DFT results

Within Stillinger-Weber (force field), monoclinic Hg5SeTe4 (Cm) is found to have a Hill shear modulus of 15.06 GPa, a Young's modulus (Voigt–Reuss–Hill average) of 40.55 GPa, a Hill-averaged Poisson ratio of 0.346, a polycrystalline longitudinal sound velocity of 2.807 km s⁻¹, a S-wave velocity of the polycrystalline material of 1.361 km s⁻¹ and a Debye characteristic temperature from elastic data of 142.7 K.
monoclinic SrLaCuSe3 (P21/m) was studied in GGA-PBEsol, where its Hill shear modulus equals 25.00 GPa, its Young's modulus (Voigt–Reuss–Hill average) equals 64.14 GPa, its Hill-averaged Poisson ratio equals 0.283, its polycrystalline longitudinal sound velocity equals 3.873 km s⁻¹ and its S-wave velocity of the polycrystalline material equals 2.131 km s⁻¹.
Within MACE-MPA-0 (machine-learned potential), tetragonal VRu3Si2 (P4/mmm) is found to have a Hill shear modulus of 110.1 GPa, a Young's modulus (Voigt–Reuss–Hill average) of 291.9 GPa, a C11 of 483.7 GPa, a C12 of 191.1 GPa, a C13 of 224.8 GPa and a C33 of 310.4 GPa.
Within MACE-MPA-0 (machine-learned potential), triclinic MgBi4O8 (P-1) is found to have a Hill shear modulus of 34.81 GPa, a Young's modulus (Voigt–Reuss–Hill average) of 90.78 GPa and a Hill-averaged Poisson ratio of 0.304.
Within PET-OMAD-S (machine-learned potential), tetragonal Ti4MoIr3 (I4/mmm) is found to have a Hill shear modulus of 83.40 GPa, a Young's modulus (Voigt–Reuss–Hill average) of 221.4 GPa, a C11 of 334.4 GPa, a C12 of 141.7 GPa, a C13 of 161.3 GPa and a C33 of 327.3 GPa.
orthorhombic Cd5S2Te3 (Imm2) was studied in PET-OMat-S+D3(BJ) (machine-learned potential), where its Hill shear modulus equals 13.68 GPa, its Young's modulus (Voigt–Reuss–Hill average) equals 37.28 GPa, its Hill-averaged Poisson ratio equals 0.363, its polycrystalline longitudinal sound velocity equals 3.399 km s⁻¹, its S-wave velocity of the polycrystalline material equals 1.577 km s⁻¹ and its Debye characteristic temperature from elastic data equals 169.3 K.
tetragonal La2Ni2O5 (P42/m) was studied in r²SCAN, where its Hill shear modulus equals 62.99 GPa, its Young's modulus (Voigt–Reuss–Hill average) equals 165.3 GPa, its C11 equals 226.1 GPa, its C12 equals 110.0 GPa, its C13 equals 84.53 GPa and its C33 equals 314.1 GPa.
Within PET-OMat-S+D3(BJ) (machine-learned potential), trigonal RhPCl2 (P3m1) is found to have a Hill shear modulus of 12.14 GPa, a Young's modulus (Voigt–Reuss–Hill average) of 32.37 GPa, a C11 of 100.5 GPa, a C12 of 42.76 GPa, a C13 of 9.42 GPa and a C33 of 30.52 GPa.
Within MACE-MPA-0 (machine-learned potential), rhombohedral Na2Sc2TiSn3O12 (R3) is found to have a Hill shear modulus of 70.59 GPa, a Young's modulus (Voigt–Reuss–Hill average) of 181.2 GPa, a C11 of 246.9 GPa, a C12 of 107.3 GPa, a C13 of 84.12 GPa and a C33 of 215.9 GPa.
Within PET-OMAD-S (machine-learned potential), monoclinic K2PbSeTe (P21/m) is found to have a Hill shear modulus of 5.54 GPa, a Young's modulus (Voigt–Reuss–Hill average) of 14.51 GPa, a Hill-averaged Poisson ratio of 0.310, a polycrystalline longitudinal sound velocity of 2.226 km s⁻¹, a S-wave velocity of the polycrystalline material of 1.167 km s⁻¹ and a Debye characteristic temperature from elastic data of 113.5 K.
Within PET-OMat-S (machine-learned potential), orthorhombic GeSi3C3Sn (Amm2) is found to have a Hill shear modulus of 88.15 GPa, a Young's modulus (Voigt–Reuss–Hill average) of 216.1 GPa, a Hill-averaged Poisson ratio of 0.226, a calculated Vickers hardness (empirical relation) of 13.31 GPa, a polycrystalline longitudinal sound velocity of 7.411 km s⁻¹ and a S-wave velocity of the polycrystalline material of 4.411 km s⁻¹.
orthorhombic Ti5Co6Cu (Immm) was studied in PET-OMat-S (machine-learned potential), where its Hill shear modulus equals 40.53 GPa, its Young's modulus (Voigt–Reuss–Hill average) equals 112.3 GPa, its Hill-averaged Poisson ratio equals 0.385, its polycrystalline longitudinal sound velocity equals 5.511 km s⁻¹, its S-wave velocity of the polycrystalline material equals 2.384 km s⁻¹ and its Debye characteristic temperature from elastic data equals 343.3 K.
Within CHGNet 0.3.0 (machine-learned potential), tetragonal NiBiO4 (I41md) is found to have a Hill shear modulus of 27.51 GPa, a Young's modulus (Voigt–Reuss–Hill average) of 74.99 GPa, a C11 of 160.7 GPa, a C12 of 13.84 GPa, a C13 of 76.29 GPa and a C33 of 207.5 GPa.
Within PET-OMat-S (machine-learned potential), tetragonal Ir12CoNi2 (I4/m) is found to have a Hill shear modulus of 170.0 GPa, a Young's modulus (Voigt–Reuss–Hill average) of 428.9 GPa, a C11 of 494.9 GPa, a C12 of 198.6 GPa, a C13 of 211.5 GPa and a C33 of 462.5 GPa.
Within MACE-MPA-0 (machine-learned potential), CaRhBi2 (P4/nmm) is found to have a Hill shear modulus of 18.92 GPa, a Young's modulus (Voigt–Reuss–Hill average) of 48.98 GPa, a C11 of 75.14 GPa, a C12 of 36.10 GPa, a C13 of 25.39 GPa and a C33 of 47.72 GPa.
tetragonal silver indium telluride (I-42d) was studied in PET-MAD-S 1.6+D3(BJ) (machine-learned potential), where its Hill shear modulus equals 10.21 GPa, its Young's modulus (Voigt–Reuss–Hill average) equals 28.37 GPa, its C11 equals 49.88 GPa, its C12 equals 40.37 GPa, its C13 equals 38.81 GPa and its C33 equals 49.14 GPa.
Within PET-OMat-S (machine-learned potential), monoclinic Zr8C3N2 (C2/m) is found to have a Hill shear modulus of 90.86 GPa, a Young's modulus (Voigt–Reuss–Hill average) of 228.0 GPa, a Hill-averaged Poisson ratio of 0.255, a polycrystalline longitudinal sound velocity of 6.525 km s⁻¹, a S-wave velocity of the polycrystalline material of 3.743 km s⁻¹ and a Debye characteristic temperature from elastic data of 495.1 K.
Within EAM (force field), Ta2WMo6 (C2/m) is found to have a Hill shear modulus of 113.6 GPa, a Young's modulus (Voigt–Reuss–Hill average) of 297.4 GPa, a Hill-averaged Poisson ratio of 0.309, a polycrystalline longitudinal sound velocity of 5.653 km s⁻¹, a S-wave velocity of the polycrystalline material of 2.974 km s⁻¹ and a Debye characteristic temperature from elastic data of 392.0 K.
Within PET-MAD-S 1.6 (machine-learned potential), hexagonal Au2Ga2Sn (P63/mmc) is found to have a Hill shear modulus of 22.23 GPa, a Young's modulus (Voigt–Reuss–Hill average) of 61.15 GPa, a C11 of 105.1 GPa, a C12 of 69.86 GPa, a C13 of 63.08 GPa and a C33 of 137.4 GPa.
Co4Ni5Cu (Cm) was studied in EAM (force field), where its Hill shear modulus equals 70.11 GPa, its Young's modulus (Voigt–Reuss–Hill average) equals 184.6 GPa, its Hill-averaged Poisson ratio equals 0.316, its polycrystalline longitudinal sound velocity equals 5.427 km s⁻¹, its S-wave velocity of the polycrystalline material equals 2.814 km s⁻¹ and its Debye characteristic temperature from elastic data equals 420.2 K.
orthorhombic K2Rb3AuO2Te (Pmm2) was studied in MACE-MPA-0 (machine-learned potential), where its Hill shear modulus equals 11.22 GPa, its Young's modulus (Voigt–Reuss–Hill average) equals 28.94 GPa, its highest Γ-point phonon frequency of the simulation cell equals 528.4 cm-1, its ΔE_mix vs. P4/mmm K5AuO2Te and P4/mmm Rb5AuO2Te equals 6.266 meV/atom, its Hill-averaged Poisson ratio equals 0.290 and its polycrystalline longitudinal sound velocity equals 3.128 km s⁻¹.
Within GGA-PBEsol, orthorhombic Cu2HgGeS2Se2 (Fmm2) is found to have a Hill shear modulus of 25.79 GPa, a Young's modulus (Voigt–Reuss–Hill average) of 69.12 GPa, a Hill-averaged Poisson ratio of 0.340, a polycrystalline longitudinal sound velocity of 4.164 km s⁻¹, a S-wave velocity of the polycrystalline material of 2.050 km s⁻¹ and a Debye characteristic temperature from elastic data of 248.2 K.
Within MACE-MPA-0 (machine-learned potential), tetragonal NiAg6Zn (P4/mmm) is found to have a Hill shear modulus of 29.72 GPa, a Young's modulus (Voigt–Reuss–Hill average) of 80.06 GPa, a C11 of 137.9 GPa, a C12 of 44.67 GPa, a C13 of 77.45 GPa and a C33 of 109.2 GPa.
SrMg3ZnO5 (Cm) was studied in rigid-ion Morse (force field), where its Hill shear modulus equals 63.15 GPa, its Young's modulus (Voigt–Reuss–Hill average) equals 157.4 GPa, its highest Γ-point phonon frequency of the simulation cell equals 686.7 cm-1, its Hill-averaged Poisson ratio equals 0.246, its polycrystalline longitudinal sound velocity equals 6.442 km s⁻¹ and its S-wave velocity of the polycrystalline material equals 3.739 km s⁻¹.
monoclinic La2CoSiGe (Cm) was studied in PET-OMat-S (machine-learned potential), where its Hill shear modulus equals 29.59 GPa, its Young's modulus (Voigt–Reuss–Hill average) equals 78.15 GPa, its highest Γ-point phonon frequency of the simulation cell equals 317.3 cm-1, its ΔE_mix vs. C2/m La2CoGe2 and C2/m La2CoSi2 equals 2.402 meV/atom, its Hill-averaged Poisson ratio equals 0.321 and its polycrystalline longitudinal sound velocity equals 4.194 km s⁻¹.
monoclinic Hf6Co4SiGe5 (Cm) was studied in SevenNet-0 (machine-learned potential), where its Hill shear modulus equals 40.79 GPa, its Young's modulus (Voigt–Reuss–Hill average) equals 113.0 GPa, its highest Γ-point phonon frequency of the simulation cell equals 373.8 cm-1, its ΔE_mix vs. Cmcm Hf3Co2Si3 and Cmcm Hf3Co2Ge3 equals -9.137 meV/atom, its Hill-averaged Poisson ratio equals 0.386 and its polycrystalline longitudinal sound velocity equals 4.449 km s⁻¹.
Within PET-OMat-S (machine-learned potential), tetragonal ScZrSe (P4/nmm) is found to have a Hill shear modulus of 35.36 GPa, a Young's modulus (Voigt–Reuss–Hill average) of 91.78 GPa, a C11 of 106.7 GPa, a C12 of 76.75 GPa, a C13 of 46.10 GPa and a C33 of 130.1 GPa.
Within PET-OMat-S (machine-learned potential), tetragonal MgAg2GeS4 (I-4) is found to have a Hill shear modulus of 16.62 GPa, a Young's modulus (Voigt–Reuss–Hill average) of 45.27 GPa, a C11 of 69.60 GPa, a C12 of 48.02 GPa, a C13 of 47.14 GPa and a C33 of 67.42 GPa.
Mg4Rh8Al3Si (Pm-3m) was studied in GGA-PBEsol, where its Hill shear modulus equals 97.87 GPa, its Young's modulus (Voigt–Reuss–Hill average) equals 248.2 GPa, its highest Γ-point phonon frequency of the simulation cell equals 387.6 cm-1, its Hill-averaged Poisson ratio equals 0.268, its polycrystalline longitudinal sound velocity equals 6.253 km s⁻¹ and its S-wave velocity of the polycrystalline material equals 3.519 km s⁻¹.
Rh2InSn (I4/mmm) was studied in MACE-MPA-0 (machine-learned potential) (remark: doubtful: it relaxed to a cell whose proportions differ from the given one's by over 8%), where its Hill shear modulus equals 19.18 GPa, its Young's modulus (Voigt–Reuss–Hill average) equals 54.72 GPa, its C11 equals 132.7 GPa, its C12 equals 120.0 GPa, its C44 equals 38.46 GPa and its Hill-averaged Poisson ratio equals 0.427.
tetragonal Co2ZnSi (P4/mmm) was studied in SevenNet-l3i5 (machine-learned potential), where its Hill shear modulus equals 69.58 GPa, its Young's modulus (Voigt–Reuss–Hill average) equals 186.0 GPa, its C11 equals 318.1 GPa, its C12 equals 170.2 GPa, its C13 equals 147.7 GPa and its C33 equals 202.2 GPa.
orthorhombic Mg2GaSbN4 (Pmc21) was studied in r²SCAN, where its Hill shear modulus equals 71.23 GPa, its Young's modulus (Voigt–Reuss–Hill average) equals 182.7 GPa, its Hill-averaged Poisson ratio equals 0.283, its polycrystalline longitudinal sound velocity equals 7.035 km s⁻¹, its S-wave velocity of the polycrystalline material equals 3.872 km s⁻¹ and its Debye characteristic temperature from elastic data equals 547.3 K.